First-principles data

Compound, Symmetry, System, Theory, Remark, Result
Ti2TaNbCu2Ru2, Pmm2, 2 + 2 superlattice, MACE-MPA-0 (machine-learned potential), -, enthalpy of formation -0.22 eV/atom
Nb4CN2, I-4m2, -, DFT-PBEsol, -, mean atomic volume 11.9 Å^3/atom
germanium carbide, -, two-dimensional (2D) nanosheet, SCAN, doubtful: it includes the strain energy of another functional's geometry, enthalpy of formation 0.91 eV/atom
orthorhombic Pt2GeSi, Pmn21, -, DFT-PBEsol, -, N(E) within ~0.4 eV of E_F 0.253 states/eV per atom
trigonal W2Ta2S3Te3Se2, P3m1, -, DFT-r2SCAN, doubtful: it includes the strain energy of another functional's geometry, enthalpy of formation -0.59 eV/atom
tetragonal CoNiAg2Cu4, P4/mmm, "superlattice, 1/1 stacking", SevenNet-0 (machine-learned potential), not the ground state, mean atomic volume 13.3 Å^3/atom
iron(II) iodide, -, "two-dimensional (2D) nanosheet, bilayer, parallel stacking, I over I", DFT-PBE, -, computed VBM–CBM gap 0.00 eV
monoclinic SnPbGe2P2As2, Cm, "superlattice, 1/1 stacking", revPBE+D3(BJ), -, enthalpy of formation 0.02 eV/atom
Sn2SSe, R-3m, -, DFT-PBEsol, -, crystallographic density D_x 5.794 g cm⁻³; nearest-neighbor distance averaged over all atoms 2.903 angstrom; cell parameter a 4.138 angstrom; c lattice constant 20.20 angstrom; average bond length from Se to its 6 closest atoms 2.965 angstrom
hexagonal ZrTi, P-6m2, "superlattice, 1/1 stacking", DFT-PBEsol, -, ρ × λ parallel to the c axis 14.31 10⁻¹⁶ Ω m²
FeRuSiP, Pm, 2 + 2 superlattice, DFT-PBEsol, -, magnetization M 0.12 μ_B/atom
iron(II) bromide, -, "two-dimensional (2D) nanosheet, 180°-twisted bilayer, Br-on-Br stacking", rev-vdW-DF2, -, N(E) within ~0.2 eV of E_F 0.936 states/eV per atom; spin polarisation of the electronic states near the Fermi level -100 %; maximum local spin moment 3.451 μ_B; bilayer binding energy 0.163 J/m2